Calculated properties

Formula, Space group, System, measured, Theory, Result
MnB, Cmcm, transition: Curie, MnB (Pnma): Curie-Weiss temperature 575 K, r2SCAN linear response, Weiss constant θ from linear-response J_ij 1064 K
cubic CoO, "Fm-3m, #225", transition: Néel, Curie-Weiss temperature -330 K (MgO type), PBE+U linear response, Weiss constant θ from linear-response J_ij -201 K; linear-response magnon bandwidth W 59 meV; magnon velocity from linear response 18.0 km/s
Mn2SiO4, "I-42d, #122", transition: Néel, "Mn2SiO4 (orthorhombic, Pnma): Curie-Weiss temperature -163 K", r2SCAN linear response, Weiss constant θ from linear-response J_ij -405 K
TlNiCl3, "Pm-3m, #221", transition: Néel, -, r2SCAN linear response, Weiss constant θ from linear-response J_ij -655 K; linear-response magnon bandwidth W 192 meV; magnon velocity from linear response 81.0 km/s